When Ca5Zn2O7 (C2/m) is calculated with PBEsol (remark: doubtful), the hole effective mass (harmonic mean over directions) is 1.571 m₀.
We ran PBEsol on hexagonal delafossite YCuO₂ (at p = 12 GPa) (remark: doubtful) and found that its hole effective mass (harmonic mean over directions) is 6.218 m₀.
We ran GLLB-SC on PbCd₅S₂Se₄ (Cm, #8) ([010] axis strained uniaxially by +1.5%) (remark: doubtful) and found that its hole effective mass (harmonic mean over directions) is 1.043 m₀.
We ran optB86b-vdW on Al₃P₂As (Cc, #9) and found that its hole effective mass (harmonic mean over directions) is 0.321 m₀.
We ran PBE on SnAl₂HfO₆ (P4/mmm, #123) (at p = 6 GPa) and found that its hole effective mass (harmonic mean over directions) is 0.377 m₀.
We ran SCAN on Pb2ZrTiO6 (Pmm2) (remark: doubtful) and found that its hole effective mass (harmonic mean over directions) is 0.537 m₀.
We ran PBE on ZrGeSiO₆ (P2, #3) (remark: doubtful) and found that its hole effective mass (harmonic mean over directions) is 2.572 m₀.
We ran PBEsol on InI (Cmcm, #63) (uniaxial strain ∥ [010]: +1.6%, transverse dimensions constant) and found that its hole effective mass (harmonic mean over directions) is 0.200 m₀, its total energy per atom referenced to zero strain is 1.021 meV atom⁻¹ and its uniaxial tensile stress (negative in compression) is 0.582 GPa.